Computed values

A La_C center in 4H-silicon carbide (4H polytype, off-center La on the hexagonal C site, charge state -1, free-carrier scattering neglected, directionally averaged) was studied in r2SCAN + T-matrix and Boltzmann transport (remark: this method missed its lab check on dopants that give free carriers; the defect's scattering is probably a little low), where its defect concentration giving Δκ_L/κ_L,0 = −10% at 300 K equals 9.9e+17 cm^-3 and its defect concentration giving Δκ_L/κ_L,0 = −50% at 300 K equals 2.2e+19 cm^-3.

Within HSE06 (partly with r2SCAN force constants) + T-matrix and Boltzmann transport, interstitial Ni in C (Fd-3m) (neutral) (remark: the same calculation in r2SCAN missed its lab check; from a small supercell, whose images affect the defect strongly; rough, as an atom is too loosely held to be harmonic) is found to have a defect concentration giving Δκ_L/κ_L,0 = −10% at 300 K of 1.1e+18 cm^-3 and a defect concentration giving Δκ_L/κ_L,0 = −50% at 300 K of 1.4e+19 cm^-3.